According to r2SCAN+rVV10, Pd2Te3 (R-3m) has a colour CIELAB (L*) of 91, a colour CIELAB (a*) of -1, a colour CIELAB (b*) of 5 and a colour CIELAB (C*) of 5.
According to r2SCAN, In2Mg3Sn3 (C2) has a unscreened plasma energy of free electrons of 5.75 eV, a least unscreened plasma energy over polarisations of 4.75 eV, a lowest plasmon of 12.27 eV, a plasmonic quality −ε1/ε2 at 633 nm of 1.1, a sunlight absorbed by an opaque piece of 19 % and a daylight through a 10 nm film of 13 %.